First-principles data

In the lab, Au (fcc, Fm-3m) shows a mean surface energy of 1.4 J/m² (solid surface tension). EAM (force field) gives a (111)-oriented face-centered cubic Au surface (11.8 Å film) a surface formation energy of 0.79 J/m^2. Experimentally, NiSi (Pnma) has a work function of 4.84 eV. r²SCAN+rVV10 predicts that a (100)-oriented MnP-type NiSi surface (10.2 Å film) has an electron work function of 4.97 eV. DFT (r2SCAN) gives Cu5Pt (P-3m1) a DOS within ~0.2 eV of EF of 0.314 states/eV per atom. DFT-PBEsol gives ordered Sn0.125Ge0.75Si0.125 (P3m1) an a of 4.067 angstrom and a cell length c of 13.36 angstrom. DFT (LDA) gives a gallium-on-silicon substitution (next to 3 Si and 1 Sn) in ordered Sn0.25Si0.75 (R3m) (under +3% of biaxial strain in the (0001) plane ({111} on the underlying cubic axes), 1 in 21) (remark: doubtful: it includes the strain energy of another functional's geometry) an energy of substitution of 0.11 eV. DFT-PBE predicts that the neutral tungsten vacancy (site 1 of 2) in ordered W0.75Mo0.25Si2 (Pmmm) (24-atom cell, from the pure elements) has a defect formation energy of 3.17 eV. DFT-PBE predicts that La4N2S3 (Pnnm) has a formation energy from the elements of -1.93 eV atom⁻¹. PBE+D3(BJ) gives an atomically thin sheet of ordered W0.5Mo0.5Se2 (Pmma) (2 layers) a cleaving energy of 0.59 J/m^2. hybrid DFT (HSE06) gives an atomically thin sheet of BiSbSe3 (R3m) (3 layers) (remark: doubtful) an electron affinity χ of 4.90 eV. MACE-MPA-0 (machine-learned potential) predicts that ordered In0.5Al0.5As0.75Sb0.25 (Amm2) has a formation energy from the elements of -0.28 eV atom⁻¹. DFT-PBE predicts that BaTe2S (P-42_1m) (remark: doubtful: the cell and its end members may not have kept one structure) has a formation energy referenced to the P-421m phases of BaTe3 and BaS3 of 136.0 meV per atom. DFT (r2SCAN) gives a (11-20)-oriented SnMgN2 surface (R3m) (10.1 Å film) (remark: doubtful: it includes the strain energy of another functional's geometry) a surface formation energy of 1.54 J/m^2. DFT (r2SCAN) gives In2AlScO6 (Cm) an electron band mass of 0.33 m0. In experiments on the (110) surface of GaP (F-43m), the ionisation energy is 5.98 eV (single crystal, (110) face, 1x1 surface). PBE+D3(BJ) gives a (110)-oriented cubic GaP surface (15.4 Å film) an ionization potential of 5.33 eV. PBE+D3(BJ) predicts that AlGa3Sb4 (P-43m) has a polycrystalline shear wave velocity of 2.412 km/s and a Debye temperature from elastic constants of 260.0 K. DFT-PBEsol gives a (11-20)-oriented ordered Ge2.5Si0.5C surface (P3m1) (3.6 Å film) a calculated band gap of 0.43 eV. PBE+D3(BJ) predicts that the (100) surface of Ca4P2O (I4/mmm) (4.5 Å film) (remark: doubtful: it includes the strain energy of another functional's geometry) has a surface formation energy of 0.94 J/m^2. r²SCAN+D4 gives an atomically thin sheet of Tl2O (R-3m) (4 layers) an ionization potential of 4.90 eV. PBE+D3(BJ) predicts that an atomically thin sheet of Janus PtSSe (P3m1) (2 layers) (remark: doubtful) has an ionization potential of 5.70 eV. HSE06@PBE predicts that Bi3SbS3Te3 (Cm) has a calculated smallest valence-to-conduction band gap at the same k-point of 1.086 eV. PBE+D3(BJ) gives CuAl2 (Pmmm) a DOS within ~0.2 eV of EF of 0.300 states/eV per atom. DFT (r2SCAN) gives an atomically thin sheet of HfSSe (P3m1) (5 layers) (remark: doubtful) an ionization potential of 6.05 eV. PBE+D4 predicts that β-MgCl2 has a Hill shear modulus of 14.67 GPa, a VRH Young's modulus of 36.73 GPa and a Poisson's ratio (Hill) of 0.252. AM05 predicts that ordered W0.375Mo0.625N (P-6m2) has a DOS within ~0.4 eV of EF of 0.395 states/eV per atom. DFT-PBEsol gives a (11-20)-oriented WN2 surface (P6_3/mmc) (8.7 Å film) an average nearest-neighbour interatomic distance of 1.586 angstrom, a film thickness (nucleus to nucleus) of 7.229 angstrom and a smallest interatomic separation of 1.320 angstrom. DFT-PBE predicts that a (100)-oriented ZnCd2Te3 surface (I-4m2) (9.1 Å film) has an average nearest-neighbour interatomic distance of 2.734 angstrom, a film thickness (nucleus to nucleus) of 7.432 angstrom and a smallest interatomic separation of 2.628 angstrom. PBE+D3(BJ) gives a nitrogen-on-oxygen substitution in SnOS (P2_13) (1 in 16) a total spin moment per cell of 1.066 μ_B and a maximum site-projected spin moment of 0.464 μ_B. DFT (r2SCAN) predicts that InBNP (P3m1) has a formation energy from the elements of -0.24 eV atom⁻¹. rVV10 gives a bismuth-on-tin substitution in PtSnSe4 (P-3m1) (1 in 4) an a of 3.918 angstrom, a cell length c of 10.97 angstrom, an average nearest-neighbor distance at the 6-coordinate dopant site of 2.904 angstrom and a relative change in volume per atom of 0.450 %. RPBE predicts that a (110)-oriented PtVSi surface (F-43m) (4.1 Å film) (remark: doubtful: it includes the strain energy of another functional's geometry) has a surface formation energy of 1.67 J/m^2. Experimentally, HgS (phase not stated) has an ionisation energy of 5.9 eV (photoelectric threshold). rSCAN gives a (11-20)-oriented wurtzite HgS surface (4.2 Å film) an ionization potential of 5.89 eV. DFT-PBE gives an atomically thin sheet of VNb3S4Se4 (remark: doubtful: the cell and its end members may not have kept one structure) an alloy formation energy referenced to the corresponding VSSe and NbSSe sheets of 3.325 meV per atom.